Computed values

crystal & case & method & remark & result \\
\hline
gas-phase reaction GeMe4 + H2O → GeMe3(OH) + CH4 & - & r2SCAN-D4//PBE0-D3(BJ) & not checked against measurements & enthalpy of reaction at 298 K -58.2 kJ/mol \\
GeCl4 + AlH(CH3)2 → GeHCl3 + Al(CH3)2Cl (gas-phase ligand exchange) & - & PW6B95-D3(BJ)//ωB97X-D3(BJ) & not checked against measurements & ΔH_rxn at 298 K -113.6 kJ/mol \\
gas-phase formation of Sc(SiHCl2)Br2 and HBr from ScBr3 and SiH2Cl2 by silylation & - & PW6B95-D3(BJ)//ωB97X-D3(BJ) & not checked against measurements & ΔH_rxn at 298 K 147.2 kJ/mol \\
gas-phase reaction Al(acac)I2 → Al(CH3C(O)CHC(CH2)O)I + HI & acac: acetylacetonate & rev-vdW-DF2//PBE0-D3(BJ) & not checked against measurements & enthalpy of reaction at 298 K 260.8 kJ/mol \\
the gas-phase reaction Hf(CH3)2Cp2 + cyclo[CH2SiH2CH2SiH2] → Hf(CH2SiH2CH2SiH2(cyclo[CHCHCHCHCH]))(CH3)2Cp & second reactant: a molecular model of a carbosilane ring of two Si; surface modeled: a low-k organosilicate & PBE0-D3(BJ)//ωB97X-D3(BJ) & not checked against measurements & ΔH_rxn at 298 K 69.3 kJ/mol \\
the gas-phase reaction Ga(iPr)3 + NH3 → Ga(iPr)2(NH2) + C3H8 & - & PBE0-D3(BJ) & not checked against measurements & enthalpy of reaction at 298 K -72.4 kJ/mol; entropy change of the reaction at 298 K and 1 bar 29 J/(mol K) \\
gas-phase reaction SiCl3OCH(CH3)2 → SiCl3OCHCH3 + CH3 & - & r2SCAN+rVV10//PBE0-D3(BJ) & not checked against measurements & enthalpy of reaction at 298 K 337.5 kJ/mol \\
gas-phase reaction WOBr2 → WOBr + Br & - & RPBE//PBE0-D3(BJ) & not checked against measurements; a ground state's spin is unsure & enthalpy of reaction at 298 K 367.7 kJ/mol \\